Simulation summary

- monoclinic FeSeS (No. 14): HSE06 calculated band gap 1.87 eV
- NdPt4B (P6/mmm): r2SCAN+rVV10 spin polarisation of the current, negative for the minority spin 0.0 %, root-mean-square Fermi velocity 5.94 10⁵ m/s, lowest plasma frequency of any direction 2.74 eV, resistivity times mean free path 20.1 10⁻¹⁶ Ω m², resistivity times mean free path, along the best axis 10.9 10⁻¹⁶ Ω m², resistivity times mean free path, along the worst axis 34.6 10⁻¹⁶ Ω m²